Simulation summary

We ran r²SCAN on Ba2 Fe1 Pb1 S6 in P4/mmm, tetragonal and found that its density of states within about 0.2 eV of the Fermi level is 0.521 states/eV per atom, its spin polarisation near the Fermi level is -25.42 % and its largest spin moment on one atom is 3.189 μB. When O3 Ti1 V1 in R3c, rhombohedral is calculated with r2SCAN+rVV10, the magnetic moment is 0.00 μB/atom. When Mo2 Se8 Ta1 V1 in P3m1, trigonal ([11-20] axis strained uniaxially by +1.5%) is calculated with r2SCAN+rVV10, the lattice constant a is 3.359 Å, the lattice constant c is 25.94 Å, the density is 6.850 g/cm³, the mean distance to the nearest neighbour is 2.536 Å, the shortest distance from Mo to its first shell of neighbours is 2.536 Å and the longest distance from Mo to its first shell of neighbours is 2.550 Å. We ran GGA-PBEsol on BaNiF6 in R-3m (+4.5% biaxial strain in the (0001) plane) and found that its mean in-plane stress, positive in tension is 3.127 GPa. When V6PdPt in Pm-3 is calculated with MACE-MPA-0 (machine-learned potential), the formation energy is -0.28 eV/atom. When Ga1 Sr2 Zn1 in R3m, rhombohedral is calculated with PET-OMat-S (machine-learned potential), the bulk modulus is 20 GPa. When Co4 Fe1 In5 in P4/mmm, tetragonal ([110] axis strained uniaxially by +1.6%) is calculated with GGA-PBEsol, the density of states within about 0.2 eV of the Fermi level is 0.847 states/eV per atom, the spin polarisation near the Fermi level is -17.07 %, the largest spin moment on one atom is 2.245 μB, the energy relative to the unstrained cell is 1.544 meV/atom and the uniaxial stress, positive in tension is 2.190 GPa. We ran r²SCAN on Hf1 O7 Sr3 Ti1 in I4mm, tetragonal (+1.5% equibiaxial strain in (110)) and found that its strain normal to the (110) plane is -0.998 %.